r2SCAN predicts that the boron impurity occupying silicon site 1 in plane 5, surrounded by 4 Si, at an amorphous Ti0.50Si0.50 contact on silicon (sample 3) has a volume added by the dopant of -11.2 Å³, an energy left once the dopant is taken out of 0.0014 eV and a volume change left once the dopant is taken out, in size of 0.22 Å³. r2SCAN gives the As-for-Ge substitution on the amorphous side of the Ti0.62(Si,Ge)0.38/Si0.5Ge0.5 junction (sample 2, site 2, local environment: 4 Ti, 1 Ge, 1 Si) a volume added by the dopant of -0.587 Å³, an energy left once the dopant is taken out of 0.0013 eV and a volume change left once the dopant is taken out, in size of 0.45 Å³.